gaseous Ir(Me-amd)⁻ (doublet, rearranged, anion of: (N,N'-dimethylacetamidinato)iridium) was studied in ωB97X-D3(BJ), where its distance between the closest pair of iridium and nitrogen atoms equals 1.970 Å.

gaseous Ir(triaz)3 (triaz: 1,3-diisopropyltriazenido) was studied in PBE0-D3(BJ), where its shortest centre–ligand Ir–N bond length equals 2.031 Å, its r_max(Ir–N), central atom to ligand equals 2.064 Å, its intrinsic atomic orbital charge on the central Ir equals 0.95 e and its q_Bader(Ir), central atom equals 1.33 e.

gaseous Ir(Me-amd)(C2H4)2⁺ (doublet, cation of: (N,N'-dimethylacetamidinato)bis(ethylene)iridium) was studied in ωB97X-D3(BJ), where its shortest centre–ligand Ir–N bond distance equals 2.024 Å, its longest center-to-ligand Ir–N distance equals 2.031 Å, its shortest centre–ligand Ir–C bond distance equals 2.160 Å, its longest center-to-ligand Ir–C distance equals 2.165 Å, its C2H4-Ir-C2H4 angle equals 95 degrees and its smallest C2H4-Ir-N angle equals 101 degrees.